monoclinic ScCuSe2 (P2/m, no. 10) was studied in PET-OMAD-S (machine-learned potential), where its formation enthalpy equals -1.13 eV/atom.

hexagonal MgZrNi (P-62m, no. 189) was studied in DFT-r2SCAN, where its formation enthalpy equals -0.19 eV/atom.

Within rVV10, an isolated sheet of monoclinic TaMo2S3Se3 (Cm, no. 8) (1 layer) is found to have a formation enthalpy of -0.74 eV/atom.

monoclinic AsP5 (Cm, no. 8) was studied in PET-MAD-S 1.6+D3(BJ) (machine-learned potential), where its formation enthalpy equals 0.04 eV/atom.

An isolated sheet of monoclinic ZrTi2Se6 (C2/m, no. 12) (1 layer) was studied in r²SCAN+D3(BJ)-ATM, where its formation enthalpy equals -1.31 eV/atom.

orthorhombic strontium peroxide (Immm, no. 71) was studied in DFT-PBEsol, where its formation enthalpy equals -1.98 eV/atom. Measurements on SrO2 (I4/mmm) find a formation enthalpy of -153.6 kcal/mol (298 K).

orthorhombic NbMoS4 (Pmmn, no. 59) was studied in MS-PBEl (remark: doubtful: it includes the strain energy of another functional's geometry), where its formation enthalpy equals -0.87 eV/atom.

monoclinic Sr6GeN2 (C2/m, no. 12) was studied in DFT-PBEsol, where its formation enthalpy equals -0.51 eV/atom.

cubic RhPtNiGa (F-43m, no. 216) was studied in N12 (remark: doubtful: it includes the strain energy of another functional's geometry), where its formation enthalpy equals -0.46 eV/atom.

tetragonal WNi4 (I4/m, no. 87) was studied in r²SCAN+rVV10, where its formation enthalpy equals -0.07 eV/atom.

Within DFT-r2SCAN, monoclinic ordered Cs1.5KNa0.5As (C2/m, no. 12) is found to have a formation enthalpy of -0.35 eV/atom.

Within rev-vdW-DF2, Ag3Zn3In (P63/m) (remark: doubtful: it includes the strain energy of another functional's geometry) is found to have a formation enthalpy of -0.02 eV/atom.

Within DFT-r2SCAN, Na2AgPO4 (I-42m) is found to have a formation enthalpy of -2.02 eV/atom.

monoclinic Ag2PdO2 (C2/m, no. 12) was studied in DFT-PBEsol, where its formation enthalpy equals -0.20 eV/atom.

Within r²SCAN+SOC, monoclinic Sc3Au2Al3Zn (Cm, no. 8) is found to have a formation enthalpy of -0.71 eV/atom.

Within DFT-PBEsol, tetragonal LaPd4Al2 (I4/mmm, no. 139) is found to have a formation enthalpy of -0.84 eV/atom.

Within DFT-r2SCAN, trigonal ordered Mg0.25Cd0.25Zn0.5Te (P3m1, no. 156) is found to have a formation enthalpy of -0.66 eV/atom.

Sr2GdO4 (Pbam) was studied in MACE-MPA-0 (machine-learned potential), where its formation enthalpy equals -2.91 eV/atom.

tetragonal SrGaAlSe4 (P4/nbm, no. 125) was studied in DFT (LDA) (remark: doubtful: it includes the strain energy of another functional's geometry), where its formation enthalpy equals -1.14 eV/atom.

monoclinic NbSn3S8 (P2/m, no. 10) was studied in DFT-r2SCAN (remark: doubtful: it includes the strain energy of another functional's geometry), where its formation enthalpy equals -0.64 eV/atom.

tetragonal Sc5Au4In (P4/mmm, no. 123) was studied in DFT-PBEsol, where its formation enthalpy equals -0.76 eV/atom.

Within DFT-r2SCAN, tetragonal Ga2SiSe (I-42d, no. 122) is found to have a formation enthalpy of -0.31 eV/atom.

Within PET-OMat-S (machine-learned potential), orthorhombic Zr3Ti2NbSn2Pb (Amm2, no. 38) is found to have a formation enthalpy of -0.28 eV/atom.

orthorhombic Co2RhNi2Al5 (Amm2, no. 38) was studied in MACE-MPA-0 (machine-learned potential), where its formation enthalpy equals -0.71 eV/atom.

Within DFT-PBEsol, Cu4Zn2Sn2SeS3Te4 (Cm) is found to have a formation enthalpy of -0.27 eV/atom.

Within DFT-PBEsol, orthorhombic CsRbGeCl3Br (Amm2, no. 38) is found to have a formation enthalpy of -1.52 eV/atom.

tetragonal Pd6AgBi (P4/mmm, no. 123) was studied in PET-OMat-S (machine-learned potential), where its formation enthalpy equals -0.16 eV/atom.

Within r²SCAN+D3(BJ), Nb2TeSe5 (Pm) is found to have a formation enthalpy of -0.69 eV/atom.

Within DFT-r2SCAN, tetragonal Ca2Rh (I4/mcm, no. 140) is found to have a formation enthalpy of -0.33 eV/atom.

Within PET-OMat-S (machine-learned potential), Co4NiCu2 (C2/m) is found to have a formation enthalpy of 0.08 eV/atom.

Within WC, rhombohedral PbTaNbV2O11 (R3m, no. 160) (remark: doubtful: it includes the strain energy of another functional's geometry) is found to have a formation enthalpy of -2.60 eV/atom.

orthorhombic ordered In0.75Al0.25Sb (Amm2, no. 38) was studied in LAK (remark: doubtful: it includes the strain energy of another functional's geometry), where its formation enthalpy equals -0.28 eV/atom.